DFT results

compound, symmetry, functional, rigidity modulus [GPa], Young's modulus [GPa]
orthorhombic MgO3Se, Pnma, DFT-r2SCAN, 62, 152
rhombohedral La3Rh2, R-3, DFT-r2SCAN, 11, 31
NaMnSi2O6, C2/c, r2SCAN+U, 70, 177
AgAsO2, C2, DFT-r2SCAN, 17, 45
rhombohedral Au3K3Sb2, R-3m, r2SCAN+rVV10, 12, 31
sillenite Bi12O20Ti, -, DFT-r2SCAN, 31.7, 81
hexagonal CaCo2H6, P6/mmm, DFT-r2SCAN, 45, 113
cubic CuMgP, F-43m, DFT-r2SCAN, 45, 118